Simulation summary

Formula, Case, Method, Remark, Result
a free-standing (101) film of 8 cation layers cut from polar orthorhombic (Pca21) HfO2, "polar axis c, at -3% biaxial strain, with 1 × (OH⁻ added on the positive face and H⁺ added on the negative face) per 34 Å² cell", HSE06 on r2SCAN+rVV10 geometries, "not checked against measurements; rough, as the bare film leaves this phase", "energy of reaction of the pristine film with H₂O, per charge pair formed on its faces (negative if exothermic) -2.213 eV"
polar o-phase (Pca21) ZrO₂ (001) film with 6 layers of metal ions and vacuum on both sides, "polar axis c, with 2 H2O taken up on each face per 27 Å² cell, faces named by its polarization as cut", r2SCAN on r2SCAN+rVV10 geometries, "the same calculation in r2SCAN+rVV10 missed its lab check; the film left that phase as it relaxed, and what it became depends on the search; rough, as the bare film leaves this phase", E_ads per H₂O on the clean slab (negative if exothermic) -1.494 eV